r²SCAN+rVV10 gives the reaction Si(NCO)4 → SiC4N4O4(CH3)* (in which the surface's Si-C bond parts, with what it took from the surface in brackets) on methylated amorphous SiO2 (a model of SiOCH), with 2.8 Si-CH3 and 1.4 OH per nm² (1.45 nm² cell) (remark: one patch of a glass that a learned potential made; the slab may have a lower form) a Bader charge of the reacting Si atom at the transition state of 3.25 e and a Bader charge of the reacting N atom at the transition state of -1.83 e.
r²SCAN+rVV10 gives the reaction Si-H* + HfCp(NMe2)3 → Si-NMe2* + HfH(C5H5)(NMe2)2 (HfCp(NMe2)3 = (cyclopentadienyl)tris(dimethylamido)hafnium) on 4H-SiC(0001), with one H on each top Si atom (0.98 nm² cell) (remark: on the hexagonally stacked one of this polytype's two terraces) a Bader charge of the reacting Si atom at the transition state of 2.83 e, a Bader charge of the reacting H atom at the transition state of -0.60 e, a Bader charge of the reacting Hf atom at the transition state of 2.34 e and a Bader charge of the reacting N atom at the transition state of -1.41 e.